Task: estimate the r2SCAN result for Mg2ZrLi intermetallic (P4/mmm) (keeping the Mg2ZrCu lattice).
Answer: density of states within about 0.2 eV of the Fermi level 0.756 states/eV per atom, mean Fermi velocity 4.465 10⁵ m/s, Drude plasma energy (mean over directions) 5.209 eV, Drude plasma energy (in the basal plane) 5.784 eV, Drude plasma energy (along c) 3.806 eV and resistivity times mean free path, ρλ (mean over directions) 9.629 10⁻¹⁶ Ω m²

Q: What does vdW-DF-C09 give for Ca3AlO (calcium aluminum oxide) (Pm-3m)?
A: The lowest optical phonon at the zone centre (negative if imaginary) is 148.0 cm⁻¹.